Calculations on phosphorus replacing oxygen (4-fold site) in SrAuO2 (space group No. 12) (1-in-12 replacement) with AM05 (remark: doubtful) yield a calculated largest E_g near the Fermi energy of 0.778 eV.